DFT results

reaction Ru(dmpd)2* → Ru(CH3C(CH)CHC(CH2)CH3)(dmpd)* + H* on Ru(0001) precovered with 1.3 dmpd per nm², 1.59 nm² cell, dmpd: 2,4-dimethylpentadienyl / RPBE//rev-vdW-DF2 (remark: any barrier to entering the layer is left out) / energy of the transition state relative to the gas-phase reactant 2.26 eV